First-principles data

## WMoS$_{4}$, freestanding sheet, +1.5% in-plane biaxial strain
DFT-PBE results
directionally averaged hole effective mass (harmonic mean): 1.791 m0
ΔE vs. the undeformed cell: 6.837 meV/atom
avg. in-plane σ$_{2D}$ (tension > 0): 2.394 N/m

## trigonal InGa$_{3}$Te$_{2}$Se$_{2}$ in #156, ε$_{biax}$ = -2.4% in the (0001) plane, all other strains zero
SevenNet-0+D3(BJ) (machine-learned potential) results
lowest optical phonon frequency at Γ (imaginary shown as negative): 16.22 cm-1

## Fe4CdB4Pb in Cmmm, at 8 GPa
DFT-PBE results
electronic density of states near the Fermi level (within about 0.2 eV): 0.526 states/eV per atom
spin polarization near the Fermi level: 3.86 %
max. atomic spin moment m$_{s}$: 1.107 Bohr magnetons

## perovskite-type GdRh$_{3}$B
DFT-PBEsol results
electronic density of states near the Fermi level (within about 0.2 eV): 0.690 states/eV per atom
spin polarization near the Fermi level: 0.09 %
max. atomic spin moment m$_{s}$: 6.806 Bohr magnetons